First-principles data

r2SCAN run on HfSiO4 (I41/amd), Cu on Hf's site, net spin 1 μB at charge -2 and 0 μB at charge -3 (remark: this method missed its lab check) finished: (-2/-3) thermodynamic transition level above the valence band edge = 4.43 eV, (-2/-3) thermodynamic transition level below the conduction band edge = 1.57 eV
DD-RSH-CAM run on As2Se3 (C2/m), vanadium (V, which isn't a vacancy) on As's site, on the 4i site with 6 Se neighbours at a mean 2.68 Å finished: shortest V–Se bond length, q = 0 = 2.56 Å, V off-site displacement, q = 0 = 0.15 Å, shortest V–Se bond length, q = -1 = 2.63 Å, V off-site displacement, q = -1 = 0.15 Å
LAK on r2SCAN geometries run on amorphous gallium-zinc oxide (1:2 Ga:Zn), O atom (bonded to 1 Ga and 2 Zn; to 2 Ga and 2 Zn without the defect; 3.40 Å from the defect) at an O vacancy (charge 0; the missing O was bonded to 2 Ga and 1 Zn; nearest metals Zn at 1.5 Å, Ga at 1.9 Å, Ga at 2.4 Å, Zn at 3.2 Å and Zn at 3.4 Å) (remark: such values missed their lab check; a learned potential made the glass) finished: ¹⁷O quadrupolar coupling constant C_Q = 3.24 MHz
r2SCAN run on wurtzite GaN (P63mc), Ce on Ga's site, charge +1 finished: minimum principal value of the onsite force-constant tensor Φii of the cerium atom = 16.0 eV/Å², middle eigenvalue of the on-site force-constant matrix of Ce = 18.8 eV/Å², on-site force constant of Ce along the stiffest direction = 18.8 eV/Å²